First-principles data

Within r2SCAN, the complex formed by a substitutional tin atom and a substitutional boron atom in cubic C (space group No. 227) (in its lowest form at each charge) is found to have a lowest principal value of the elastic dipole tensor for q = +1, E$_F$ = E$_{VBM}$ (positive = expansive) of 34.6 eV, an intermediate principal value of the force dipole tensor (elastic dipole, positive for dilation of the crystal) in the +1 charge state, E$_F$ at the valence band top of 55.0 eV and a largest elastic dipole eigenvalue at charge +1, Fermi energy at the valence-band maximum (positive if the lattice expands) of 55.0 eV.
Within r2SCAN, the complex formed by a substitutional tellurium atom and a substitutional carbon atom in Si (in its lowest form at each charge) is found to have a lowest principal value of the elastic dipole tensor for q = +1, E$_F$ = E$_{VBM}$ (positive = expansive) of -8.5 eV, an intermediate principal value of the force dipole tensor (elastic dipole, positive for dilation of the crystal) in the +1 charge state, E$_F$ at the valence band top of -8.5 eV and a largest elastic dipole eigenvalue at charge +1, Fermi energy at the valence-band maximum (positive if the lattice expands) of 7.4 eV.